Calculated properties

Compound; Case; Functional; Remark; Nuclear quadrupole coupling constant C_Q of ¹⁷O [MHz]; Asymmetry parameter η of the electric field gradient tensor
amorphous Ga-Zn oxide (Ga:Zn = 5:1); "O atom (bonded to 3 Ga; to 2 Ga and 1 Zn without the defect; 3.33 Å from the defect) at an O vacancy with two H 2.7 and 4.2 Å away (charge +2; as one H on metal and a hydroxyl; the missing O was bonded to 3 Ga; the metals nearest to the vacant site are Ga at 2.0 Å, Ga at 2.1 Å, Ga at 2.4 Å, Ga at 2.8 Å and Ga at 3.4 Å)"; r2SCAN meta-GGA; "such values missed their lab check; a learned potential made the glass"; 5.23; 0.55